DFT results

amorphous indium gallium oxide with an atomic In:Ga ratio of 1:1, In atom (bonded to 6 O at 2.08 to 2.31 Å), pristine structure from quench run 3 | r2SCAN meta-GGA (remark: such values missed their lab check, which had only other elements; a learned potential made the glass) | quadrupole coupling constant C_Q of ¹¹⁵In -149 MHz | electric field gradient asymmetry parameter 0.57
amorphous In-Ga-Zn oxide (In:Ga:Zn = 3:1:2), In atom (bonded to 5 O; 2.83 Å from the defect) at interstitial H (charge -1; as H on metal; nearest metals Zn at 1.8 Å, In at 1.9 Å, In at 2.8 Å, Zn at 3.1 Å and Ga at 3.3 Å) | HSE06 on r2SCAN geometries (remark: such values missed their lab check, which had only other elements; a learned potential made the glass; usually not the lowest form at this charge) | quadrupole coupling constant C_Q of ¹¹⁵In -194 MHz
amorphous In-Zn oxide (In:Zn = 5:1), In atom (bonded to 5 O at 2.07 to 2.24 Å), defect-free, quenched sample 2 | HSE06 on r2SCAN geometries (remark: such values missed their lab check, which had only other elements; a learned potential made the glass) | quadrupole coupling constant C_Q of ¹¹⁵In 398 MHz
InGaZnO₄ (amorphous, low density, 5.53 g/cm³), In atom (bonded to 5 O; 3.18 Å from the defect) at interstitial H (charge -1; as H on metal; nearest metals In at 1.9 Å, In at 2.3 Å, Ga at 3.2 Å, In at 3.2 Å and In at 3.3 Å) | LAK on r2SCAN geometries (remark: such values missed their lab check, which had only other elements; a learned potential made the glass; usually not the lowest form at this charge) | quadrupole coupling constant C_Q of ¹¹⁵In -126 MHz
In-Ga-Zn oxide (amorphous, 3:1:1 metal atomic ratio), In atom (with a share of the trapped electrons; neighbours O at 2.15, 2.21, 2.27 and 2.28 Å; nearest metal In at 2.80 Å; 1.74 Å from the defect) at an O vacancy (charge 0; the missing O was bonded to 3 In; nearest metals In at 1.7 Å, In at 2.0 Å, In at 2.6 Å, Zn at 3.3 Å and In at 3.6 Å) | r2SCAN meta-GGA (remark: such values missed their lab check, which had only other elements; a learned potential made the glass) | quadrupole coupling constant C_Q of ¹¹⁵In -179 MHz | electric field gradient asymmetry parameter 0.46
In-Ga-Zn oxide (amorphous, 5:1:3 metal atomic ratio), In atom (bonded to 6 O; 3.81 Å from the defect) at an O vacancy (charge 0; the missing O was bonded to 3 In and 1 Zn; nearest metals In at 1.7 Å, In at 1.8 Å, In at 2.7 Å, Zn at 2.7 Å and In at 3.6 Å) | HSE06 on r2SCAN geometries (remark: such values missed their lab check, which had only other elements; a learned potential made the glass) | quadrupole coupling constant C_Q of ¹¹⁵In 33 MHz
In₂O₃ with an amorphous structure, In atom (bonded to 5 O at 2.08 to 2.27 Å) (the lower in coupling of 2 such), pristine structure from quench run 2 | r2SCAN with semicore states (remark: such values missed their lab check, which had only other elements; a learned potential made the glass) | quadrupole coupling constant C_Q of ¹¹⁵In -185 MHz
amorphous indium gallium oxide with an atomic In:Ga ratio of 3:1, In atom (with a share of the trapped electrons; neighbours O at 2.11, 2.12 and 2.13 Å; nearest metal Ga at 2.59 Å; 3.33 Å from the defect) at interstitial H (charge -1; as a hydroxyl; nearest metals Ga at 2.5 Å, In at 2.6 Å, In at 2.9 Å, Ga at 3.0 Å and In at 3.1 Å) | r2SCAN meta-GGA (remark: such values missed their lab check, which had only other elements; a learned potential made the glass; metals trap two of the electrons, and in HSE06 such forms are almost never as stable as charge +1) | quadrupole coupling constant C_Q of ¹¹⁵In -397 MHz | electric field gradient asymmetry parameter 0.14
amorphous indium zinc oxide with an atomic In:Zn ratio of 1:1, In atom (bonded to 6 O; to 5 O without the defect; 2.67 Å from the defect) at interstitial H (charge -1; as a hydroxyl; nearest metals In at 2.6 Å, In at 2.6 Å, Zn at 2.7 Å, In at 2.7 Å and In at 2.9 Å) | r2SCAN meta-GGA (remark: such values missed their lab check, which had only other elements; a learned potential made the glass; it may ionize in a larger cell; metals trap two of the electrons, and in HSE06 such forms are almost never as stable as charge +1) | quadrupole coupling constant C_Q of ¹¹⁵In -290 MHz | electric field gradient asymmetry parameter 0.75
amorphous In-Zn oxide (In:Zn = 2:1), In atom (bonded to 4 O; 3.57 Å from the defect) at an O vacancy holding one H (charge +1; as H on metal; the missing O was bonded to 3 In; nearest metals In at 2.0 Å, In at 2.1 Å, In at 2.8 Å, In at 3.3 Å and In at 3.7 Å) | LAK on r2SCAN geometries (remark: such values missed their lab check, which had only other elements; a learned potential made the glass) | quadrupole coupling constant C_Q of ¹¹⁵In -274 MHz
amorphous In-Ga-Zn oxide (In:Ga:Zn = 2:1:1), In atom (bonded to 5 O; 3.79 Å from the defect) at an O vacancy holding one H (charge +1; as H on metal; the missing O was bonded to 2 Ga and 1 Zn; nearest metals Ga at 1.8 Å, Zn at 1.9 Å, Ga at 2.6 Å, Ga at 2.7 Å and Ga at 3.7 Å) | r2SCAN meta-GGA (remark: such values missed their lab check, which had only other elements; a learned potential made the glass) | quadrupole coupling constant C_Q of ¹¹⁵In -360 MHz | electric field gradient asymmetry parameter 0.52
amorphous In-Ga-Zn oxide (In:Ga:Zn = 10:1:1), In atom (with a share of the trapped electrons; neighbours O at 2.09, 2.15, 2.34 and 2.37 Å; nearest metal Zn at 3.14 Å; 1.75 Å from the defect) at an O vacancy (charge 0; the missing O was bonded to 2 In and 1 Zn; nearest metals In at 1.7 Å, In at 1.9 Å, Zn at 2.1 Å, In at 3.4 Å and In at 3.5 Å) | HSE06 on r2SCAN geometries (remark: such values missed their lab check, which had only other elements; a learned potential made the glass; it may ionize in a larger cell) | quadrupole coupling constant C_Q of ¹¹⁵In 226 MHz | electric field gradient asymmetry parameter 0.59
In-Ga-Zn oxide (amorphous, 1:2:1 metal atomic ratio), In atom (bonded to 5 O at 2.06 to 2.26 Å), pristine structure from quench run 2 | HSE06 on r2SCAN geometries (remark: such values missed their lab check, which had only other elements; a learned potential made the glass) | quadrupole coupling constant C_Q of ¹¹⁵In -232 MHz
amorphous indium zinc oxide with an atomic In:Zn ratio of 1:2, In atom (bonded to 5 O; 3.25 Å from the defect) at interstitial H (charge -1; as H on metal; nearest metals Zn at 1.6 Å, In at 2.0 Å, Zn at 2.3 Å, Zn at 2.8 Å and In at 3.3 Å) | LAK on r2SCAN geometries (remark: such values missed their lab check, which had only other elements; a learned potential made the glass; usually not the lowest form at this charge) | quadrupole coupling constant C_Q of ¹¹⁵In 171 MHz
In-Ga-Zn oxide (amorphous, 4:2:3 metal atomic ratio), In atom (neighbours O at 2.11, 2.13, 2.20, 2.33 and 2.34 Å; H at 1.81 Å; nearest metal Ga at 2.97 Å; 1.81 Å from the defect) at an O vacancy holding two H (charge 0; as two H on metals; the missing O was bonded to 3 In and 1 Zn; nearest metals Zn at 2.1 Å, In at 2.2 Å, In at 2.3 Å, In at 2.5 Å and Zn at 3.1 Å) | LAK on r2SCAN geometries (remark: such values missed their lab check, which had only other elements; a learned potential made the glass) | quadrupole coupling constant C_Q of ¹¹⁵In -286 MHz | electric field gradient asymmetry parameter 0.85
amorphous indium gallium oxide with an atomic In:Ga ratio of 2:1, In atom (bonded to 6 O; 2.58 Å from the defect) at interstitial H (charge -1; as a hydroxyl; nearest metals In at 2.4 Å, In at 2.6 Å, In at 2.7 Å, In at 2.8 Å and Ga at 3.1 Å) | HSE06 on r2SCAN geometries (remark: such values missed their lab check, which had only other elements; a learned potential made the glass; metals trap two of the electrons, and in HSE06 such forms are almost never as stable as charge +1) | quadrupole coupling constant C_Q of ¹¹⁵In 247 MHz
In-Ga-Zn oxide (amorphous, 1:3:2 metal atomic ratio), In atom (bonded to 6 O; 2.74 Å from the defect) at interstitial H (charge +1; as a hydroxyl; nearest metals Zn at 2.4 Å, Ga at 2.4 Å, In at 2.7 Å, Zn at 3.1 Å and In at 3.1 Å) | LAK on r2SCAN geometries (remark: such values missed their lab check, which had only other elements; a learned potential made the glass) | quadrupole coupling constant C_Q of ¹¹⁵In -204 MHz
In-Ga-Zn oxide (amorphous, 1:1:2 metal atomic ratio), In atom (bonded to 6 O at 2.06 to 2.49 Å), pristine structure from quench run 2 | r2SCAN with semicore states (remark: such values missed their lab check, which had only other elements; a learned potential made the glass) | quadrupole coupling constant C_Q of ¹¹⁵In 417 MHz
amorphous indium zinc oxide with an atomic In:Zn ratio of 1:3, In atom (bonded to 6 O; 3.31 Å from the defect) at interstitial H (charge -1; as H on metal; nearest metals Zn at 1.6 Å, Zn at 1.7 Å, Zn at 2.6 Å, Zn at 2.6 Å and Zn at 2.8 Å) | r2SCAN meta-GGA (remark: such values missed their lab check, which had only other elements; a learned potential made the glass; usually not the lowest form at this charge; includes a lasting rearrangement of the glass) | quadrupole coupling constant C_Q of ¹¹⁵In 141 MHz | electric field gradient asymmetry parameter 0.64
In-Ga-Zn oxide (amorphous, 4:1:1 metal atomic ratio), In atom (bonded to 6 O; 3.89 Å from the defect) at an O vacancy (charge +2; the missing O was bonded to 2 In and 1 Ga; nearest metals In at 2.1 Å, In at 2.2 Å, Ga at 2.2 Å, In at 3.2 Å and In at 3.9 Å) | HSE06 on r2SCAN geometries (remark: such values missed their lab check, which had only other elements; a learned potential made the glass) | quadrupole coupling constant C_Q of ¹¹⁵In -189 MHz